DFT results

r2SCAN run on cubic Sc-Co-Ni compound Sc2CoNi (space group Fm-3m) finished: interband ε2 (3 eV) = 11, interband ε2 (5 eV) = 8.6